Compound & Symmetry & Functional & Result & observed \\
\hline
cubic W3Ni3C & Fd-3m & r2SCAN+rVV10 & formation enthalpy 0.0 eV per atom & - \\
Tl2HgSnS4 & I-42m & r2SCAN+rVV10 & crystal density 6.98 g cm⁻³; E_compound − E_competing phases 4 meV/atom; cohesive energy of the solid 3.09 eV per atom & density = 6.876 g/cm³ (tetragonal, calculated from X-ray cell) \\